Crystal & Space group & Case & Theory & Remark & Formation energy per atom [eV atom⁻¹] \\
\hline
Ag8In3 & C2/m & - & r2SCAN+D3(BJ)-ATM & - & 0.0 \\
YMn2B2 & I4/mmm & - & DFT-LDA & doubtful: it includes the strain energy of another functional's geometry & -0.4 \\
HfZr3Ti4Ge4 & Amm2 & - & r2SCAN meta-GGA & - & -0.8 \\
SnZrO3 & R-3 & nanosheet, 1-layer-thick film & r2SCAN+rVV10 & - & -2.7 \\